Calculated properties

formula & symmetry & case & functional & remark & work function φ [eV] \\
\hline
BaCa₃Pd & #194 & (10-10) face, 14.1 Å slab & r2SCAN meta-GGA & - & 2.49 \\
Ti₂Pt₂InBi & #122 & (1 1 0) face, 4.4 Å slab & DFT (PBEsol) & - & 4.20 \\
RuCoGaGe & #216 & (1 1 0) face, 6.2 Å slab & HSE06 hybrid DFT & - & 4.75 \\
ordered Ba₀.₅Sr₀.₅ & - & (10-10)-oriented slab, slab thickness of about 11 Å & HSE06 hybrid DFT & - & 2.42 \\
IrGe₂ & #225 & (1 1 0) face, 8.4 Å slab & r²SCAN+SOC & - & 4.76 \\
NiAu₄Cu₅ & #123 & (1 1 0) face, 6.2 Å slab & r2SCAN meta-GGA & - & 4.94 \\
Y₃RuAl₃Sn₂ & #189 & (10-10) face, 6.2 Å slab & r²SCAN+SOC & - & 3.69 \\
ZrAuIn & - & (10-10)-oriented slab, ~12 Å thick, indexed on the ordered crystal's axes & r2SCAN meta-GGA & - & 4.04 \\
Ta₃WSe₈ & - & 2D form & HSE06 hybrid DFT & - & 5.52 \\
ZrMoSi & #62 & (0 1 0) face, 5.2 Å slab & r2SCAN meta-GGA & - & 3.95 \\
Sr₂HgGe & #225 & (1 1 0) face, 8.2 Å slab & HSE06 hybrid DFT & doubtful & 3.05 \\
Ag & - & (311)-oriented slab, slab thickness of about 10 Å & r2SCAN meta-GGA & - & 4.13 \\
Au₂Sn₂Sb & #36 & (0 1 0) face, 18.8 Å slab & r2SCAN meta-GGA & - & 4.44 \\
MgIn₂ & #8 & (0 1 0) face, 5.0 Å slab & HSEsol & - & 3.96 \\
Ti₂CuAl & #11 & (0 0 1) face, 22.5 Å slab & WC & - & 4.21 \\
LaPdAgSn₂ & #129 & (1 0 0) face, 4.6 Å slab & HISS & - & 4.31 \\
Nb₂IrAl₃ & #194 & (10-10) face, 13.4 Å slab & r2SCAN meta-GGA & - & 3.93 \\
Ni3Sn-type La3Al & P63/mmc & (0001) surface, 10.7 Å film & WC & - & 2.55 \\
Mg₃La₃Ir₂Au & #189 & (10-10) face, 19.6 Å slab & SOGGA & - & 2.44 \\
Sn₃AsTe₂ & #12 & (0 0 1) face, 6.6 Å slab & r²SCAN+rVV10 & - & 4.75 \\
Hf₂Nb₂Zn & #139 & (1 1 0) face, 4.7 Å slab & HSE06 hybrid DFT & doubtful & 4.37 \\
TiCu₃Al₂ & #194 & (10-10) face, 3.5 Å slab & DFT-LDA & - & 4.45 \\
PtPd₈ & #139 & (0 0 1) face, 7.8 Å slab & optB88-vdW & - & 5.23 \\
Y₃PtAl₃Ge₂ & #189 & (10-10) face, 6.0 Å slab & DFT (PBEsol) & - & 3.22 \\